Crystal & Symmetry & Method & Result & lab value \\
\hline
ordered CuSn₀.₅Ge₀.₅As₂ & I4̄, #82 & r²SCAN & theoretical SOC-corrected band gap 0.00 eV & - \\
Sr₃P₂O₈ & Cmce, #64 & r²SCAN & c-axis hole effective mass 9.5 m0; b-axis hole mass m_h,b 26 m0 & - \\
PtSc₂Y & Immm, #71 & r²SCAN & formation energy -0.69 eV per atom & - \\
Li2ScBr5 & Cm & r2SCAN+rVV10 & shortest Sc–Br bond length 2.54 Å; shortest Li–Br bond length 2.56 Å & - \\
PrZn5 & P6/mmm & r²SCAN & formation energy -0.35 eV per atom & - \\
NiAu2Zn4 & I4/mmm & r²SCAN & wavelength of the reflectance dip 390 nm; minimum reflectance of the dip 42 % & - \\
montroydite (HgO) & Pnma & r2SCAN+rVV10 shifted to the HSE06 gap & refractive index along the a axis at 589 nm 2.62; refractive index at 589 nm for light polarized along b 2.26; c-axis refractive index at 589 nm 2.46 & refractive index 2.37 (yellow), refractive index 2.5 (293 K) \\
InRhNi₂Sc₄ & R3̄m, #166 & r²SCAN & EFG V_zz (In) -3.10 ×10²¹ V/m²; η of the EFG at In 0.00; absolute value of eQV_zz/h at the indium nucleus 57.9 MHz; highest In NQR frequency 9.65 MHz & - \\
IrMgNd₄ & F4̄3m, #216 & r²SCAN & density of states at the Fermi level 0.73 per eV per atom & - \\
RhAl8 & I4/mmm & r²SCAN & volume 15.3 Å3/atom & - \\
RbLiTcCl6 & P-31c & r2SCAN+rVV10 & paramagnetic Curie temperature θ_p -15 K & - \\
Mo₄ThCs₄O₁₆ & P2/c, #13 & r²SCAN & EFG V_zz (Th) -25.6 ×10²¹ V/m²; η of the EFG at Th 0.53; absolute value of eQV_zz/h at the thorium nucleus 1926 MHz; highest Th NQR frequency 550 MHz & - \\
SnZnAu₂Ba & I4̄m2, #119 & r²SCAN & shear modulus 18.5 GPa; elastic modulus 50.8 GPa; Poisson's coefficient ν 0.37; crystallographic density D_x 9.63 g/cc; bulk modulus 65.5 GPa; universal anisotropy factor A_U 2.2 & - \\
AgZrB₂O₆ & C2/c, #15 & r2SCAN shifted to the HSE06 gap & long-wavelength index of refraction 2.26; optical dielectric constant 5.11; n(589 nm) 2.12; optical birefringence (λ → ∞) 0.565; Δn(589 nm) 1.387; direct absorption onset at α = 1 μm⁻¹ 1.87 eV & - \\
SnLa₃O & C2/m, #12 & r2SCAN+rVV10 & density of states at the Fermi level 0.59 per eV per atom & - \\
Rh₄Mg₇La₃ & C2/m, #12 & r²SCAN & volume 21.7 Å3/atom & - \\